DFT results

HSE06-D3(BJ) on r²SCAN+rVV10 geometries run on bilayer of H-MoSTe (S-Mo-Te from the bottom) in AbA CaC stacking, stacking sequence read from the bottom up, capital letters denote anions (remark: not checked against measurements; rough, as the gap is nearly or fully closed; sensitive to the layer spacing, which this method didn't relax) finished: energy relative to AbA BcB stacking = 28.33 meV per unit cell
r²SCAN+rVV10 run on bilayer of H-WSTe (Te-W-S from the bottom) on H-WSTe (S-W-Te from the bottom) in AbA AbA stacking, stacking sequence read from the bottom up, capital letters denote anions (remark: not checked against measurements) finished: energy relative to AbA BcB stacking = 61.89 meV per unit cell, interlayer spacing between the facing atomic planes = 4.269 Å
HSE06-D3(BJ) on r²SCAN+rVV10 geometries run on a bilayer of MoSSe (S-Mo-Se from the bottom) on MoSSe (Se-Mo-S from the bottom) midway between AbA BcB and AbA CaC stacking, at +4% biaxial strain, sites lettered from the bottom, anions in capitals (remark: not checked against measurements; sensitive to the layer spacing, which this method didn't relax) finished: energy relative to AbA BcB stacking = 29.04 meV per unit cell